First-principles data

| Formula | System | Method | Zero-point energy [eV] |
|---|---|---|---|
| gaseous In(CF3)2⁺ | singlet, cation of: bis(trifluoromethyl)indium | ωB97X-D3(BJ) | 0.744 |
| gaseous GaMe2(SH)⁺ | doublet, cation of: dimethyl(sulfanyl)gallium | ωB97X-D3(BJ) | 2.196 |
| gaseous Si(OEt)3⁻ | singlet, anion of: triethoxosilicon | ωB97X-D3(BJ) | 5.774 |
| gaseous TiCl3(OiPr) | name: trichloro(isopropoxo)titanium | ωB97X-D3(BJ) | 2.817 |
| gaseous SiEt(OMe) | name: ethyl(methoxo)silicon | ωB97X-D3(BJ) | 2.940 |
| gaseous InMe2(OiPr)⁻ | doublet, anion of: isopropoxodimethylindium | ωB97X-D3(BJ) | 4.528 |
| gaseous BCl3(NCMe) | name: (acetonitrile)trichloroboron | ωB97X-D3(BJ) | 1.523 |
| gaseous SiBr(NMe2)3 | name: bromotris(dimethylamino)silane | ωB97X-D3(BJ) | 6.860 |